Crystal	Space group	System	Theory	Lowest optical-branch frequency at the BZ center (negative for an imaginary mode) [cm^-1]
high-pressure clinoenstatite (MgSiO3)	C2/c	at 4 GPa	PET-MAD-S 1.6 (machine-learned potential)	171.2